First-principles data

the third transition state in the aqueous cleavage of the Zr-O bond of Zr(OH)3-OZr(OH)3 (a cluster model of ZrO2) by HF with H3O⁺, 3 further explicit waters, etchant at 1 mol/L, its parts already together, a path on which the metal first binds the new group; at this point: Zr-O breaks / B3LYP-D4/C-PCM / Zr–O_LG distance (LG: leaving group) 3.185 Å / imag. freq. (abs. value) 117 1/cm
first transition state in the aqueous cleavage of the Zr-O bond of ZrF3-OSi(OH)3 (a cluster model of a silicate of Zr) by HF with H3O⁺, 3 further explicit waters, etchant at 1 mol/L, its parts already together, a path on which the metal first binds the new group; at this point: Zr-F forms / B3LYP-D4/C-PCM / Zr–O_LG distance (LG: leaving group) 1.994 Å / imag. freq. (abs. value) 65 1/cm / d(Zr–F) of the forming bond 2.818 Å / angle of the bond being formed to the leaving-group bond 74 deg
transition state in the aqueous cleavage of the Zr-O bond of ZrF3-OSi(OH)3 (a cluster model of a silicate of Zr) by OH⁻, 3 further explicit waters, etchant at 1 mol/L, hydrolysis; at this point: Zr-O breaks / B3LYP-D4/C-PCM / Zr–O_LG distance (LG: leaving group) 3.260 Å / imag. freq. (abs. value) 86 1/cm
TS2 for cleavage of the Zr–O bond of the ZrO₂ model cluster Zr(OH)F₂-OZr(OH)₃ by HCl in water, 3 further explicit waters, etchant at 1 mol/L, its parts already together, a path on which the metal first binds the new group; at this point: Zr-O breaks / B3LYP-D4/C-PCM / Zr–O_LG distance (LG: leaving group) 3.364 Å / imag. freq. (abs. value) 65 1/cm